formula; system; method; remark; surface energy (mean of both faces, relative to the crystal and free O2 at 0 K) [J m-2]; excess energy over the bulk monoclinic (P21/c) polymorph and free O₂ molecules at 0 K [meV per cation]; polymorph energy of the bulk from which the slab was cut, measured from the monoclinic (P21/c) bulk [meV per cation]; energy change on O₂ uptake by the bare film to form peroxide, per oxygen atom added (negative if favored) [eV]; absolute value of the vacuum-level discontinuity across the film [eV]
slab model of the monoclinic Hf₀.₅Zr₀.₅O₂ (110) surface (P21/c, free-standing, 8 cation layers); Hf/Zr alternating plane by plane, coverage of 1 added O (as peroxide) per 38 Å² on each face; r2SCAN on r2SCAN+rVV10 geometries; not checked against measurements; 1.66; 494.2; 0.3; 0.194; 0.09